DFT results

Q: What does RPBE give for diffusion of the Si self-interstitial along the (110) twin boundary in MnP-type NiSi (remark: not checked against measurements; the defect's lowest form includes an antisite, and might come apart)?
A: The migration activation energy E_a,m parallel to [001] is 1.19 eV.

Q: What does HSE06 give for Na_i diffusion in bixbyite indium oxide (Ia-3, #206) (path: the lowest for long-range travel, charge +1) (remark: not checked against measurements)?
A: The migration energy barrier is 1.18 eV.